{"compound": "trigonal ClNPbZn", "space_group": "P3m1", "method": "PBE+D3(BJ)", "remark": "doubtful: the cell is unstable against strain in DFT", "elastic modulus C11 [GPa]": 66.82, "elastic modulus C12 [GPa]": 23.81, "elastic modulus C13 [GPa]": 6.63, "elastic modulus C33 [GPa]": 31.84, "elastic modulus C44 [GPa]": -5.81}
{"compound": "Na2TaNbO6", "space_group": "R-3", "method": "SevenNet-0 (machine-learned potential)", "elastic modulus C11 [GPa]": 230.9, "elastic modulus C12 [GPa]": 79.43, "elastic modulus C13 [GPa]": 83.77, "elastic modulus C33 [GPa]": 222.9, "elastic modulus C44 [GPa]": -7.62}
{"compound": "cubic NbSTe", "space_group": "F-43m", "method": "DFT-PBEsol", "remark": "doubtful: the cell is unstable against strain in DFT", "elastic modulus C11 [GPa]": 16.23, "elastic modulus C12 [GPa]": 57.68, "elastic modulus C44 [GPa]": -15.38}
{"compound": "tetragonal HfNbO4", "space_group": "P-4m2", "method": "MACE-MPA-0 (machine-learned potential)", "elastic modulus C11 [GPa]": 354.8, "elastic modulus C12 [GPa]": 249.4, "elastic modulus C13 [GPa]": 90.13, "elastic modulus C33 [GPa]": 287.3, "elastic modulus C44 [GPa]": -53.24}
{"compound": "cubic Ag2MnSn", "space_group": "Fm-3m", "method": "MACE-MPA-0 (machine-learned potential)", "elastic modulus C11 [GPa]": 63.62, "elastic modulus C12 [GPa]": 78.36, "elastic modulus C44 [GPa]": 34.63}
{"compound": "cubic Ni2SbW", "space_group": "Fm-3m", "method": "PET-OMat-S (machine-learned potential)", "remark": "doubtful: the cell is unstable against strain in DFT", "elastic modulus C11 [GPa]": 128.5, "elastic modulus C12 [GPa]": 200.0, "elastic modulus C44 [GPa]": 35.85}
{"compound": "LaAgNi", "space_group": "P-6m2", "method": "PET-OMat-S (machine-learned potential)", "elastic modulus C11 [GPa]": 80.40, "elastic modulus C12 [GPa]": 95.93, "elastic modulus C13 [GPa]": 49.83, "elastic modulus C33 [GPa]": 68.46, "elastic modulus C44 [GPa]": 19.60}
{"compound": "trigonal N3RuTa2", "space_group": "P3", "method": "MACE-MPA-0 (machine-learned potential)", "elastic modulus C11 [GPa]": -314.1, "elastic modulus C12 [GPa]": 846.6, "elastic modulus C13 [GPa]": 157.7, "elastic modulus C33 [GPa]": 371.1, "elastic modulus C44 [GPa]": -117.8}
{"compound": "FePtNiGa", "space_group": "F-43m", "method": "MACE-MPA-0 (machine-learned potential)", "elastic modulus C11 [GPa]": 146.5, "elastic modulus C12 [GPa]": 202.0, "elastic modulus C44 [GPa]": 68.41}
{"compound": "BaSnO2", "space_group": "R3m", "method": "SevenNet-0 (machine-learned potential)", "elastic modulus C11 [GPa]": 64.12, "elastic modulus C12 [GPa]": 63.09, "elastic modulus C13 [GPa]": 31.80, "elastic modulus C33 [GPa]": 59.20, "elastic modulus C44 [GPa]": 19.90}
{"compound": "BaCu2PAs", "space_group": "P4mm", "method": "PET-OMAD-S (machine-learned potential)", "elastic modulus C11 [GPa]": 90.30, "elastic modulus C12 [GPa]": 7.94, "elastic modulus C13 [GPa]": 44.60, "elastic modulus C33 [GPa]": 76.40, "elastic modulus C44 [GPa]": -24.48}
{"compound": "tetragonal AuInMn2", "space_group": "P4/mmm", "method": "MACE-MPA-0 (machine-learned potential)", "elastic modulus C11 [GPa]": 84.62, "elastic modulus C12 [GPa]": 97.94, "elastic modulus C13 [GPa]": 78.54, "elastic modulus C33 [GPa]": 103.4, "elastic modulus C44 [GPa]": 55.84, "maximum zone-centre vibrational frequency of the computational cell [cm⁻¹]": 166.2}
{"compound": "rocksalt vanadium monoxide", "method": "r2SCAN+rVV10", "remark": "doubtful: the cell is unstable against strain in DFT", "elastic modulus C11 [GPa]": 591.5, "elastic modulus C12 [GPa]": 112.6, "elastic modulus C44 [GPa]": -102.5}
{"compound": "tetragonal GaP2Sb", "space_group": "P-4m2", "method": "DFT-PBE", "remark": "doubtful: the cell is unstable against strain in DFT", "elastic modulus C11 [GPa]": 65.68, "elastic modulus C12 [GPa]": 28.75, "elastic modulus C13 [GPa]": 46.11, "elastic modulus C33 [GPa]": 107.0, "elastic modulus C44 [GPa]": -64.02}
{"compound": "tetragonal Al11Ta2Ti3", "space_group": "P4mm", "method": "EAM (force field)", "elastic modulus C11 [GPa]": 90.34, "elastic modulus C12 [GPa]": 96.94, "elastic modulus C13 [GPa]": 60.66, "elastic modulus C33 [GPa]": 62.94, "elastic modulus C44 [GPa]": 28.92}
{"compound": "tetragonal AuInSe4Zn2", "space_group": "I-42m", "method": "PET-OMAD-S (machine-learned potential)", "elastic modulus C11 [GPa]": 75.61, "elastic modulus C12 [GPa]": 52.11, "elastic modulus C13 [GPa]": 53.92, "elastic modulus C33 [GPa]": 75.44, "elastic modulus C44 [GPa]": -6.58}
{"compound": "trigonal GeSeSr3", "space_group": "P3m1", "method": "MACE-MPA-0 (machine-learned potential)", "elastic modulus C11 [GPa]": 41.06, "elastic modulus C12 [GPa]": 28.32, "elastic modulus C13 [GPa]": 5.51, "elastic modulus C33 [GPa]": 22.90, "elastic modulus C44 [GPa]": -35.17}
{"compound": "MgZn2PAs", "space_group": "P3m1", "system": "on the lattice of MgCd2PAs", "method": "DFT-PBEsol", "elastic modulus C11 [GPa]": 72.93, "elastic modulus C12 [GPa]": 17.60, "elastic modulus C13 [GPa]": 10.95, "elastic modulus C33 [GPa]": 70.53, "elastic modulus C44 [GPa]": 0.23}
{"compound": "rhombohedral MgP2Ru", "space_group": "R3m", "method": "PET-OMat-S (machine-learned potential)", "elastic modulus C11 [GPa]": 89.19, "elastic modulus C12 [GPa]": 97.69, "elastic modulus C13 [GPa]": 61.12, "elastic modulus C33 [GPa]": 94.72, "elastic modulus C44 [GPa]": -16.60}
{"compound": "tetragonal Al2O2Se", "space_group": "I4/mmm", "method": "DFT-PBE", "remark": "doubtful: the cell is unstable against strain in DFT", "elastic modulus C11 [GPa]": 228.2, "elastic modulus C12 [GPa]": 151.8, "elastic modulus C13 [GPa]": 34.68, "elastic modulus C33 [GPa]": 178.1, "elastic modulus C44 [GPa]": -36.24}
{"compound": "tetragonal CaO6SrZr2", "space_group": "P4/mmm", "method": "MACE-MPA-0 (machine-learned potential)", "elastic modulus C11 [GPa]": 319.0, "elastic modulus C12 [GPa]": 80.90, "elastic modulus C13 [GPa]": 77.76, "elastic modulus C33 [GPa]": 322.0, "elastic modulus C44 [GPa]": -5.69}
{"compound": "rhombohedral AlClInP", "space_group": "R3m", "method": "vdW-DF-cx", "elastic modulus C11 [GPa]": -544.4, "elastic modulus C12 [GPa]": 649.5, "elastic modulus C13 [GPa]": 15.07, "elastic modulus C33 [GPa]": 34.20, "elastic modulus C44 [GPa]": -7.29}
{"compound": "cubic CuInPbPt", "space_group": "F-43m", "method": "PET-OMat-S (machine-learned potential)", "elastic modulus C11 [GPa]": 91.34, "elastic modulus C12 [GPa]": 83.37, "elastic modulus C44 [GPa]": -4.46}
{"compound": "CaF2-type nickel disilicide", "method": "GFN1-xTB (tight binding)", "elastic modulus C11 [GPa]": 97.32, "elastic modulus C12 [GPa]": 97.22, "elastic modulus C44 [GPa]": 18.68}